[PBEsol] tetragonal Co2RhTa (P4/mmm): c13 = 200.1 GPa, c33 = 409.8 GPa, c44 = 196.0 GPa
[PBEsol] tetragonal PbCsCl2Br (P4/mmm): c13 = 6.99 GPa, c33 = 54.13 GPa, c44 = 4.00 GPa, Poisson's ratio (Hill) = 0.324, polycrystalline longitudinal elastic wave velocity v_l = 2.894 km s⁻¹, transverse sound velocity v_t of the polycrystalline aggregate = 1.478 km s⁻¹
[PBE] rhombohedral ordered AlP0.5As0.5 (R3m): c13 = 37.32 GPa, c33 = 149.4 GPa, c44 = 38.27 GPa, Poisson's ratio (Hill) = 0.257, empirical-model Hv = 6.543 GPa, polycrystalline longitudinal elastic wave velocity v_l = 6.648 km s⁻¹
[PBEsol] trigonal ordered Cs0.5Rb0.5I (P-3m1): c13 = 7.85 GPa, c33 = 19.26 GPa, c44 = 7.64 GPa
[PBEsol] CdMg3S3Te (P3m1): c13 = 37.06 GPa, c33 = 76.52 GPa, c44 = 12.61 GPa, Poisson's ratio (Hill) = 0.364, polycrystalline longitudinal elastic wave velocity v_l = 4.633 km s⁻¹, transverse sound velocity v_t of the polycrystalline aggregate = 2.142 km s⁻¹
[PBEsol] trigonal AlGaInP3 (P3m1): c13 = 42.17 GPa, c33 = 156.6 GPa, c44 = 36.82 GPa, Poisson's ratio (Hill) = 0.272, empirical-model Hv = 6.339 GPa, polycrystalline longitudinal elastic wave velocity v_l = 5.909 km s⁻¹
[rev-vdW-DF2] hexagonal MoSeTe (P6_3mc): c13 = 12.55 GPa, c33 = 49.96 GPa, c44 = 15.08 GPa, Poisson's ratio (Hill) = 0.227
[PBE] rhombohedral GaNi2Ti2P (R3m): c13 = 85.70 GPa, c33 = 271.1 GPa, c44 = 74.29 GPa
[PBE] trigonal GaYO3 (P3m1): c13 = 42.86 GPa, c33 = 44.10 GPa, c44 = 41.65 GPa, Poisson's ratio (Hill) = 0.249, polycrystalline longitudinal elastic wave velocity v_l = 4.940 km s⁻¹, transverse sound velocity v_t of the polycrystalline aggregate = 2.857 km s⁻¹
[PBEsol] tetragonal ordered Sn0.5Si0.5O2 (I4_1md): c13 = 156.7 GPa, c33 = 572.2 GPa, c44 = 72.92 GPa, Poisson's ratio (Hill) = 0.321, polycrystalline longitudinal elastic wave velocity v_l = 7.545 km s⁻¹, transverse sound velocity v_t of the polycrystalline aggregate = 3.872 km s⁻¹
[PBEsol] TiIn3O6 (R3): c13 = 106.7 GPa, c33 = 168.5 GPa, c44 = 52.36 GPa, maximum site-projected spin moment = 0.236 μ_B
[LDA] rhombohedral SnCdS2 (R3m): c13 = 21.94 GPa, c33 = 38.67 GPa, c44 = 11.12 GPa, Poisson's ratio (Hill) = 0.333
[PBEsol] hcp indium (P6_3/mmc): c13 = 38.35 GPa, c33 = 62.89 GPa, c44 = 4.21 GPa, Poisson's ratio (Hill) = 0.454, polycrystalline longitudinal elastic wave velocity v_l = 2.560 km s⁻¹, transverse sound velocity v_t of the polycrystalline aggregate = 0.743 km s⁻¹; vs experimental value: In (A6 (tetragonal), I4/mmm): transverse speed of sound 710 m/s; In (body-centered tetragonal, I4/mmm): Poisson's ratio 0.441 (293 K); In (tetragonal, I4/mmm): longitudinal speed of sound 2460 m/s, or 2.46 km/s (293 K)
[PBEsol] trigonal Sn2ZnNi (P-3m1): c13 = 52.15 GPa, c33 = 160.3 GPa, c44 = 46.85 GPa, Poisson's ratio (Hill) = 0.302, polycrystalline longitudinal elastic wave velocity v_l = 4.179 km s⁻¹, transverse sound velocity v_t of the polycrystalline aggregate = 2.225 km s⁻¹
[LDA] RbMgScN2 (P-4m2): c13 = 15.56 GPa, c33 = 77.97 GPa, c44 = 1.51 GPa, Poisson's ratio (Hill) = 0.340
[PBE] tetragonal Ti2CN (P4/mmm): c13 = 126.0 GPa, c33 = 543.9 GPa, c44 = 192.7 GPa
[PBEsol] MoAs (I41md), on the lattice of NbAs: c13 = 98.23 GPa, c33 = 197.1 GPa, c44 = 76.19 GPa
[LDA] ScInN2 (R-3m): c13 = 113.5 GPa, c33 = 376.2 GPa, c44 = 91.47 GPa
[PBE+D3] rhombohedral GaBP2 (R3m): c13 = 42.88 GPa, c33 = 282.4 GPa, c44 = 74.68 GPa, Poisson's ratio (Hill) = 0.196, empirical-model Hv = 12.27 GPa, polycrystalline longitudinal elastic wave velocity v_l = 7.601 km s⁻¹
[PBE] tetragonal GePdO2 (P4/mmm): c13 = 61.51 GPa, c33 = 114.2 GPa, c44 = 2.44 GPa, Poisson's ratio (Hill) = 0.408
[PBEsol] tetragonal ZnLiPSe4 (I-4): c13 = 22.60 GPa, c33 = 34.65 GPa, c44 = 16.56 GPa, Poisson's ratio (Hill) = 0.309, polycrystalline longitudinal elastic wave velocity v_l = 3.174 km s⁻¹, transverse sound velocity v_t of the polycrystalline aggregate = 1.670 km s⁻¹
[rev-vdW-DF2] InPO3 (R3m): c13 = 55.23 GPa, c33 = 194.8 GPa, c44 = 12.14 GPa, Poisson's ratio (Hill) = 0.349
[r²SCAN+D3(BJ)] hexagonal ordered GaTe0.5Se0.5 (P6_3mc): c13 = 8.46 GPa, c33 = 35.17 GPa, c44 = 9.61 GPa, Poisson's ratio (Hill) = 0.232
[PW91] tetragonal In2LuGe (P4/mmm): c13 = 47.00 GPa, c33 = 80.83 GPa, c44 = 22.61 GPa, Poisson's ratio (Hill) = 0.334, polycrystalline longitudinal elastic wave velocity v_l = 3.250 km s⁻¹, transverse sound velocity v_t of the polycrystalline aggregate = 1.624 km s⁻¹
[LDA] tetragonal ordered InP0.75As0.25 (I-42m): c13 = 53.78 GPa, c33 = 96.23 GPa, c44 = 43.23 GPa, Poisson's ratio (Hill) = 0.294, empirical-model Hv = 4.916 GPa, polycrystalline longitudinal elastic wave velocity v_l = 4.676 km s⁻¹
[PBEsol] NbTaW2 (P4/mmm): c13 = 188.8 GPa, c33 = 402.9 GPa, c44 = 73.06 GPa, intraband plasma frequency ω_p (isotropic average) = 8.188 eV, bare in-plane plasma frequency ω_p,ab = 8.158 eV, ħω_p,c = 8.249 eV
[LDA] rhombohedral ordered HgS0.5Se0.5 (R-3m): c13 = 68.10 GPa, c33 = 114.5 GPa, c44 = 29.56 GPa, Poisson's ratio (Hill) = 0.356, polycrystalline longitudinal elastic wave velocity v_l = 3.427 km s⁻¹, transverse sound velocity v_t of the polycrystalline aggregate = 1.618 km s⁻¹
[rVV10] tetragonal nickel oxide (P4/nmm): c13 = 50.08 GPa, c33 = 48.77 GPa, c44 = 0.68 GPa, maximum site-projected spin moment = 0.297 μ_B; vs experimental value: NiO (Fm-3m): ordered moment 1.81 μB (for Ni, neutron diffraction)
[PBE] tetragonal ordered Hf0.5Zr0.5N (P4/mmm): c13 = 114.0 GPa, c33 = 552.4 GPa, c44 = 120.4 GPa, Poisson's ratio (Hill) = 0.252, polycrystalline longitudinal elastic wave velocity v_l = 6.686 km s⁻¹, transverse sound velocity v_t of the polycrystalline aggregate = 3.849 km s⁻¹
[r²SCAN] Zn3SeTe2 (P3m1): c13 = 30.35 GPa, c33 = 102.1 GPa, c44 = 23.06 GPa, Poisson's ratio (Hill) = 0.289, polycrystalline longitudinal elastic wave velocity v_l = 4.012 km s⁻¹, transverse sound velocity v_t of the polycrystalline aggregate = 2.184 km s⁻¹
[PBE+D3(BJ)] hexagonal ordered InSe0.5S0.5 (P6_3mc): c13 = 13.46 GPa, c33 = 40.05 GPa, c44 = 9.36 GPa, Poisson's ratio (Hill) = 0.277
[PBE] Cd2BeSSe2 (I-4m2): c13 = 47.02 GPa, c33 = 85.90 GPa, c44 = 29.30 GPa, Poisson's ratio (Hill) = 0.321, polycrystalline longitudinal elastic wave velocity v_l = 4.196 km s⁻¹, transverse sound velocity v_t of the polycrystalline aggregate = 2.157 km s⁻¹